Calculated properties

According to r2SCAN+rVV10 shifted to the HSE06 gap, AgCN₄H₄ (space group P-1) has a real part of the refractive index at 589 nm with the electric field 4° off the b axis of 1.74, a refractive index (589 nm, 28° from c) of 1.76 and a refractive index at 589 nm nearly normal to the bc plane of 2.44.

According to DFT (r2SCAN), Zn₅Au₆ (space group Immm) has an optical reflectivity R at 450 nm of 67 %, an optical reflectivity R at 550 nm of 76 %, an optical reflectivity R at 633 nm of 85 % and an optical reflectivity R at 650 nm of 86 %.

At the r2SCAN+rVV10 level, BaSrRhP (space group Amm2) shows a bulk-to-shear modulus ratio of 2.72, a longitudinal sound velocity of 3.71 km/s, a S-wave velocity VS of 1.84 km/s, a mean acoustic wave velocity of 2.07 km/s, a Debye characteristic temperature of 206 K and a minimum lattice thermal conductivity of 0.46 W m-1 K-1.

According to DFT (r2SCAN), PdMgSr (space group P4/nmm) has an average Bader volume of Sr of 22.7 Å3, an average Bader volume of Mg of 8.1 Å3 and an average Bader volume of Pd of 46.0 Å3.

According to DFT (r2SCAN), CrWB (space group Pnma) has a ΔEf of -0.29 eV/atom.

At the DFT (r2SCAN) level, Ag₂CaSi₂ (space group P4/nmm) shows a ΔEf of -0.15 eV/atom.

According to DFT (r2SCAN), Ga₄Rh₃Fe (space group P4/mmm) has a ħω_p of 3.40 eV, an rms band velocity at the Fermi level of 4.31 ×10⁵ m/s, a ρλ of 21.5 ×10⁻¹⁶ Ω m², a ħω_p,min of 3.15 eV, a max. plasma freq. of 3.52 eV and a ρ0λ along the best axis of 19.7 ×10⁻¹⁶ Ω m².

At the DFT (r2SCAN) level, PdRuScY (space group F-43m) shows a volume-normalised absorption cross-section of a small spherical particle in water over 400–700 nm of 22 μm²/μm³ and a volume-normalised absorption cross-section of a small spherical particle in water over 700–1350 nm of 5.3 μm²/μm³.